Calculations on a substitutional C impurity at the Al site complexed with a substitutional Y impurity at the Al site in alpha-alumina (R-3c, rhombohedral) (q = +1, point group C1) with RPBE at r2SCAN's lattice yield an average C–O bond length over 3 bonds to the defect C of 1.302 Å.